Sb:Hf<sub>0.5</sub>Zr<sub>0.5</sub>O<sub>2</sub> in the non-polar Pbcn phase, with Sb on 12.5% of cation sites and compensating V_O on 3.12% of O sites (zero stress, one Hf<sub>14</sub>Zr<sub>14</sub>Sb<sub>4</sub>O<sub>62</sub> special quasirandom structure (SQS)) was studied in r2SCAN+rVV10, where its Q<sub>Bader</sub>(Sb), mean equals 2.03 e, its Q<sub>Bader</sub>(Hf), mean equals 2.73 e, its Q<sub>Bader</sub>(Zr), mean equals 2.69 e and its Q<sub>Bader</sub>(O), mean equals -1.35 e. P21/c HfO<sub>2</sub> with 18.8% of the cations replaced by Sb, charge-balanced by O vacancies at 4.69% site concentration (zero stress, one Hf<sub>26</sub>Sb<sub>6</sub>O<sub>61</sub> special quasirandom structure (SQS)) was studied in r2SCAN+rVV10, where its Q<sub>Bader</sub>(Sb), mean equals 1.99 e, its Q<sub>Bader</sub>(Hf), mean equals 2.72 e and its Q<sub>Bader</sub>(O), mean equals -1.35 e.